1. alpha-quartz SiO2 (space group P3221), Al on Si's site next to interstitial Li, charge -1, spin 1/2, about C1 symmetry, nucleus: O with 2 Si at 1.66 to 1.73 Å and 1 Li at 1.83 Å, 1.73 Å from the atom with the most spin: DD-PBE0 on HSE06 geometries (remark: this charge is never the stable one) isotropic ¹⁷O hyperfine coupling a -166 MHz, axial ¹⁷O hyperfine coupling b (A∥ = a + 2b) -30.4 MHz, net spin on the atom (in its Voronoi cell) 0.179 electrons
2. polar o-HfO2 with 12.5% of the cations replaced by Gd and 3.12% of the O sites left vacant as compensation, (111) layer strained biaxially by 0%, random alloy modelled by a single Hf28Gd4O62 SQS, no domain walls, long axis as 1 and polarization direction as 3, fluorite taken as the nonpolar reference: r2SCAN+rVV10 (remark: not checked against measurements) elastic constant C44 80 GPa, elastic constant C55 59 GPa, elastic constant C66 105 GPa
3. structurally rearranged OH-functionalized amorphous Ta2O5 that has adsorbed 1.6 HCl molecules per square nanometer, 1.27 nm² surface cell: r2SCAN+rVV10 (remark: from a provisional projection; one patch of a glass that a learned potential made; the starting surface has a lower form) mean H-O ICOHP (added H bonded to 1 O) -9.36 eV, mean H-O bond order ICOBI (added H bonded to 1 O) 0.76
4. a single W adatom on Ti(0001) under 1.5% of biaxial tension: transition-state theory on RPBE (remark: not checked against measurements; functionals disagree on its spin; the prefactor is assumed, and may be tenfold off; only a scale, as the barrier is under 3 kT) rate per path of hopping in the easiest direction (400 °C) 9.5e+11 s⁻¹
5. amorphous In-Ga mixed oxide with a molar In-to-Ga ratio of 1:1, In atom (neighbours O at 2.05, 2.08, 2.17 and 2.24 Å; H at 1.75 Å; nearest metal Ga at 3.14 Å; 1.75 Å from the defect) at an O vacancy with one H 3.4 Å away (charge -1; as H on metal; the missing O was bonded to 3 In and 1 Ga; the metals nearest to the vacant site are In at 1.5 Å, In at 2.0 Å, Ga at 2.2 Å, In at 3.3 Å and Ga at 3.6 Å): HSE06 ΔSCF on r2SCAN geometries (remark: not checked against measurements; a learned potential made the glass; metals trap two of the electrons, and in HSE06 such forms are almost never as stable as charge +1; without the cell's charged background, about 0.2 eV higher per unit of positive charge) core-level In 3d binding-energy shift (relative to its element's mean in the defect-free film) -0.25 eV
6. a shorted capacitor of polar (Pca21) Hf0.5Zr0.5O2 (001) between Ta-ended TaC(111) electrodes, 8 cation planes thick, ordered alloy, rock-salt TaC strained to fit the film, abrupt single-domain model, polarization counted from cubic fluorite, polarized from bottom to top, with one O moved from the film's outermost layer into the electrode at the top interface, one per 79 Å², neutral cell: r2SCAN+rVV10 (remark: not checked against measurements; an electrode reconstructed; the defect may be spread over several sites) distance from the moved O to the nearest C (after relaxation) 2.94 Å
7. hexagonal La2O3 (space group P-3m1), Ge on La's site next to N on O's site, charge +3, spin 1/2, on the O site with 4 La at a mean 2.39 Å, about C1 symmetry, nucleus: La with 7 O at 2.30 to 2.82 Å, 3.64 Å from the atom with the most spin: PBEsol on HSE06 geometries (remark: the isotropic part lacks core polarization) isotropic ¹³⁹La hyperfine coupling a 7.56 MHz, axial ¹³⁹La hyperfine coupling b (A∥ = a + 2b) 4.77 MHz
8. bare β-Mo2N(001), ordered monolayer of the carboxylic acid C5H10O2 (R-COOH → RCOO* + ½ H2, R = butyl), packing density 5.54 molecules/nm², 1 per supercell: optB88-vdW on rev-vdW-DF2 geometries (remark: not checked against measurements; r2SCAN+rVV10's magnetism here may be an artefact; the uncoated surface has a lower, rebuilt form) reaction energy per molecule (from the uncoated surface and the gas, negative if favourable) -2.94 eV
9. clean AlN(0001) slab with Al adatoms in 2×2 periodicity, reaction SiH2Cl2(g) → SiH2Cl* + Cl* (dissociative adsorption; SiH2Cl goes to the Al rest atom and Cl to the Al adatom) at an adatom and the nearest rest atom (bare Al and bare Al), 1.00 nm² supercell: HSE06-D3(BJ)//r2SCAN+rVV10 (remark: not checked against measurements) reaction energy (from the separated reactants to the product, at the best site found) -2.87 eV
10. ordered Mg0.25Zn0.75Se (space group P-43m), substitutional Fe on the Mg site (Fe_Mg), atomically ordered alloy: DD-RSH-CAM (remark: this method missed its lab check) highest stable charge 1 e, lowest stable charge 0.00 e
11. corundum (Al2O3), substitutional Mo on the Al site (Mo_Al), charge +1, spin 1, about C1 symmetry, nucleus: Al with 6 O at 1.85 to 1.97 Å, 3.29 Å from the atom with the most spin: r2SCAN on HSE06 geometries (remark: the isotropic part lacks core polarization) isotropic ²⁷Al hyperfine coupling a 8.33 MHz, axial ²⁷Al hyperfine coupling b (A∥ = a + 2b) 0.89 MHz
12. m-HfO2(001) between two TaN(001) contacts, O vacancy (1.9 Å into the monoclinic HfO2(001) from the electrode's outer plane; nearest its centre are N at 0.8 Å, Hf at 1.5 Å and Ta at 2.1 Å) in a stack: PBEsol on r2SCAN geometries (remark: atoms' shifts narrowly missed their lab check; one small model of the interface; the stack has a lower, rebuilt form; atoms move off their sites) initial-state O 1s binding-energy shift caused by the defect (one atom 2.9 Å from the defect's centre, the lower in value of 2 sorts there) -0.10 eV, initial-state O 1s binding-energy shift caused by the defect (one atom 2.9 Å from the defect's centre, the higher in value of 2 sorts there) 0.04 eV, initial-state N 1s binding-energy shift caused by the defect (one atom 2.9 Å from the defect's centre) 0.09 eV, initial-state N 1s binding-energy shift caused by the defect (one atom 3.0 Å from the defect's centre) -0.05 eV, initial-state O 1s binding-energy shift caused by the defect (one atom 3.0 Å from the defect's centre) 0.01 eV, initial-state Ta 4f binding-energy shift caused by the defect (one atom 3.1 Å from the defect's centre) 0.32 eV
13. monoclinic HfO2, substitutional Nb on the Hf site (Nb_Hf), charge 0, spin 1/2, about C1 symmetry, nucleus: Hf with 7 O at 2.05 to 2.25 Å, 3.45 Å from the atom with the most spin: PBEsol on HSE06 geometries net spin on the atom (in its Voronoi cell) 0.010 electrons
14. zinc blende GaP, defect pair of substitutional Mg on the Ga site and substitutional Si on the Ga site (Mg_Ga–Si_Ga), lowest-energy configuration for each charge state: HSE06 (remark: not checked against measurements) lowest principal value of the elastic dipole (positive if it expands the crystal) (charge 0) 1.0 eV, middle principal value of the elastic dipole (positive if it expands the crystal) (charge 0) 1.4 eV, highest principal value of the elastic dipole (positive if it expands the crystal) (charge 0) 2.0 eV
15. cleavage of CO2* into CO* and O* on CoAl(110) with Al/Co termination and 6.6 preadsorbed CO per nm², surface cell area 0.91 nm²: RPBE//rev-vdW-DF2 (remark: not checked against measurements; the layer rearranges into a higher form than its reference, and a lower one may exist) reaction energy (each species adsorbed separately) -1.49 eV
16. clean AlSb (110), reaction As2(g) → As2* (adsorption of a growth species), 1.61 nm² surface cell: HSE06-D3(BJ)//r2SCAN+rVV10 (remark: not checked against measurements) adsorption energy (negative if bound) -2.06 eV
17. Ge(100)-(2×1), with one OH and one H on each dimer, and every OH on the same side of the row, band of the symmetric N-C stretch of CH3 bonded to N (3 modes per cell) at the reacting site after the step O-H* + Hf(NMe2)4 → O-Hf(NMe2)3* + HNMe2, 1.3 nm² cell: rev-vdW-DF2 (remark: not checked against measurements; the product may have lower forms) infrared intensity (per cell, field normal to the surface) 8.4 km/mol
18. dissociation of adsorbed CH3OH into adsorbed CH3O and H on CH2CHCH2-precovered Ir(211) (1.8 CH2CHCH2 per nm²), surface cell area 1.09 nm²: r2SCAN+rVV10//rev-vdW-DF2 (remark: not checked against measurements) reaction energy (each species adsorbed separately) -0.87 eV
19. molybdenite (MoS2) (space group P6_3/mmc), defect pair of substitutional F on the S site and substitutional Ti on the Mo site (F_S–Ti_Mo), 2H stacking, cell parameters taken from experiment, defect charge -1: r2SCAN Bader charge of S (one atom 2.3 Å from the defect's centre) -0.73 e, Bader charge of Mo (mean over 2 atoms 2.5 Å from the defect's centre) 1.28 e, Bader charge of S (mean over 2 atoms 2.6 Å from the defect's centre) -0.74 e, Bader charge of S (mean over 2 atoms 3.2 Å from the defect's centre) -0.73 e, Bader charge of Mo (one atom 3.3 Å from the defect's centre) 1.23 e, Bader charge of Mo (one atom 3.4 Å from the defect's centre) 1.24 e
20. SiH3 on the Si-terminated (112) surface of tetragonal WSi2 bearing 4.0 N(CH3)2 species per nm², surface cell area 1.24 nm²: rev-vdW-DF2 (remark: this method missed its lab check on clean surfaces; an adsorbed state may be short-lived) change in adsorption energy from the clean surface (positive if weaker) 0.41 eV
21. hydroxylated monoclinic ZrO2(-111), with 4.5 bridging OH per nm², surface O atom (bonded to 3 Zr, and to B of the adsorbate; 1.0 Å below the adsorbate-free surface's top heavy atom) beside the adsorbed product of the step O-H* + BCl3 → O-BCl2* + HCl, coverage 0.75 per nm²: r2SCAN+rVV10 (remark: the product may have lower forms) shortest bond length O-Zr 2.26 Å, longest bond length O-Zr 2.37 Å, bond length O-B (to the adsorbate) 1.44 Å
22. am-Ga2O3, Ga atom (neighbours O at 1.82, 1.82, 1.85, 2.10 and 2.19 Å; nearest metal Ga at 2.94 Å; 2.52 Å from the defect) at interstitial H (charge +1; as a hydroxyl; nearest metals Ga at 2.5 Å, Ga at 2.5 Å, Ga at 2.6 Å, Ga at 2.8 Å and Ga at 2.8 Å): HSE06 on r2SCAN geometries (remark: such values missed their lab check; a learned potential made the glass) quadrupole coupling C_Q of ⁷¹Ga 30.5 MHz, field-gradient asymmetry η 0.55
23. surface-hydroxylated bixbyite-structured Y2O3(111) bearing 3.1 bridge-bonded OH per nm², C atom (in C2H6In; bonded to 3 H and In; C-In 2.17 Å) of the adsorbed product of the step O-H* + InMe3 → O-InMe2* + CH4, adsorption density 0.52 nm⁻²: r2SCAN on r2SCAN+rVV10 geometries (remark: the product may have lower forms) Bader charge of C (ground state) -0.41 e, Bader charge of C (with the core hole, counting its charge) -1.21 e, adsorbate's gain of Bader electrons with the core hole (which overstates the charge transfer) 0.18
24. Ru (space group P6_3/mmc), ordered alloy formed by replacing 1 out of every 16 Ru atoms with Rh, charge-neutral Ru15Rh cell with P-6m2 symmetry, under [0001] uniaxial tensile stress, remaining stresses zero: r2SCAN distance between the Ru-Ru neighbours that the load stretches most (at 0% tensile strain) 2.644 Å, distance between the Ru-Ru neighbours that the load stretches most (at 1% tensile strain) 2.658 Å, distance between the Ru-Ru neighbours that the load stretches most (at 2.5% tensile strain) 2.680 Å, distance between the Ru-Ru neighbours that the load stretches most (at 5% tensile strain) 2.716 Å, distance between the Ru-Ru neighbours that the load stretches most (at 7.5% tensile strain) 2.756 Å, distance between the Ru-Ru neighbours that the load stretches most (at 8.8% tensile strain) 2.798 Å